Fe2GeO4 (Fd-3m); r²SCAN+U; four-phonon scattering fraction for heat-carrying modes at room temperature from the Boltzmann transport equation with r2SCAN+U 3.1 %; Δκ_lat/κ_lat on full isotopic enrichment of every element (r2SCAN+U, 300 K) 0.89 %
Co4O9Ta2 (P-3c1, trigonal); r²SCAN+U+rVV10; four-phonon scattering fraction for heat-carrying modes at room temperature from the Boltzmann transport equation with r2SCAN+U 6.2 %; thermal-conductivity-weighted median phonon mean free path Λ50 at room temperature (Boltzmann transport, r2SCAN with Hubbard U) 55.2 nm; isotope effect (κ_pure − κ_nat)/κ_nat on the lattice thermal conductivity at room temperature (r2SCAN+U with dispersion) 0.41 %
double perovskite Ba2MoNiO6, temperature: 300; r²SCAN+U; four-phonon scattering fraction for heat-carrying modes at room temperature from the Boltzmann transport equation with r2SCAN+U 6.8 %; thermal-conductivity-weighted median phonon mean free path Λ50 at room temperature (Boltzmann transport, r2SCAN with Hubbard U) 32.3 nm
CaCu2O8V2 (P-1, triclinic), temperature: 300; r²SCAN+U; four-phonon scattering fraction for heat-carrying modes at room temperature from the Boltzmann transport equation with r2SCAN+U 13.0 %; thermal-conductivity-weighted median phonon mean free path Λ50 at room temperature (Boltzmann transport, r2SCAN with Hubbard U) 24.1 nm
O12TeW3 (P1, triclinic); r²SCAN+U; four-phonon scattering fraction for heat-carrying modes at room temperature from the Boltzmann transport equation with r2SCAN+U 4.4 %
AlO4W (C2/m, monoclinic); r²SCAN+U; four-phonon scattering fraction for heat-carrying modes at room temperature from the Boltzmann transport equation with r2SCAN+U 2.0 %; Δκ_lat/κ_lat on full isotopic enrichment of every element (r2SCAN+U, 300 K) 0.96 %
sodium orthoniobate (Pmn21, orthorhombic); r²SCAN+U; four-phonon scattering fraction for heat-carrying modes at room temperature from the Boltzmann transport equation with r2SCAN+U 11.3 %
CuGd3O6 (P-1, triclinic), temperature: 300; r²SCAN+U; four-phonon scattering fraction for heat-carrying modes at room temperature from the Boltzmann transport equation with r2SCAN+U 15.3 %; thermal-conductivity-weighted median phonon mean free path Λ50 at room temperature (Boltzmann transport, r2SCAN with Hubbard U) 17.9 nm
CuO3Ta (C2/m, monoclinic); r²SCAN+U; four-phonon scattering fraction for heat-carrying modes at room temperature from the Boltzmann transport equation with r2SCAN+U 19.7 %; Δκ_lat/κ_lat on full isotopic enrichment of every element (r2SCAN+U, 300 K) 0.2 %
double perovskite Ba2O6SbSc; r²SCAN+U; four-phonon scattering fraction for heat-carrying modes at room temperature from the Boltzmann transport equation with r2SCAN+U 6.4 %; Δκ_lat/κ_lat on full isotopic enrichment of every element (r2SCAN+U, 300 K) 0.51 %